Simulation summary

PBE gives Co₇GeSi (space group No. 156) a volumetric mass density of 8.500 g/cm^3, an average distance from each atom to its closest neighbor of 2.371 Å, a lattice constant a of 3.971 Å, a lattice parameter c of 7.343 Å and an average Co-site bond length (first coordination sphere) of 2.545 Å. r2SCAN predicts that SrSc2TiO6 (space group R32) has a volumetric mass density of 4.208 g/cm^3, an average distance from each atom to its closest neighbor of 1.968 Å, a lattice constant a of 5.568 Å, a lattice parameter c of 14.17 Å and a Sr-site bond length averaged over the 3 nearest neighbours of 2.360 Å.